First-principles data

## GaAlSb2 [R3m]
DD-r2SCANH with spin-orbit coupling results
excess of the least direct gap over the band gap by DD-r2SCANH: 0.00 eV

## Gd3NTe3 [Pnma]
r2SCAN+rVV10 results
energy of formation: -1.7 eV/atom

## Cu3Hg2Be2In2AlTe10 [C2], interstitial H
r2SCAN, against HSE06's band edges results
defect's donor level, below the conduction-band bottom: 0.76 eV
defect's acceptor level, above the valence-band top: 0.72 eV
defect's deepest level, from the nearer band edge: 0.72 eV
formation energy of interstitial H⁺ at the valence-band top: 1.17 eV

## RhPdAl2 intermetallic [R-3m]
r²SCAN results
energy of formation: -1.0 eV/atom

## Bi2Se2S [Pnma]
vdW-DF-cx results
volume: 27 Å³/atom

## SnVO4 (tin vanadium oxide) [C2/c]
HSE06 results
theoretical least direct gap: 3.82 eV
theoretical band gap with spin-orbit coupling: 3.62 eV

## LiNbO3-type PbZnO3 [R3c]
r2SCAN, quasi-harmonic to first order results
mean linear thermal expansion at 300 K by r2SCAN: 9.8 10⁻⁶/K
mean linear thermal expansion from 300 to 1000 K by r2SCAN: 11.2 10⁻⁶/K
mean Grüneisen parameter at 300 K by r2SCAN: 1.51
thermal pressure coefficient at 300 K by r2SCAN: 4.20 MPa/K

## Na2Li3Fe5O10 (sodium lithium iron oxide) [P21/m], (100) face
r2SCAN+U+rVV10 results
surface energy: 0.6 J/m2

## RbKO [Pnma]
HSE06 results
theoretical least direct gap: 3.59 eV
theoretical band gap with spin-orbit coupling: 3.59 eV

## ZrTaWC3 [C2/m], interstitial H
r²SCAN results
binding energy of one added H atom: -1.43 eV
volume that one added H atom takes up: 6.3 Å³
change of the cell's net moment with one H atom added: 0.00 μB

## KCa6V4O17 (potassium calcium vanadium oxide) [R-3m]
r2SCAN+U results
density: 3.13 g/cm³
energy above competing phases: 19 meV/atom

## MoIr2 [Cmcm]
r²SCAN results
energy of formation: -0.4 eV/atom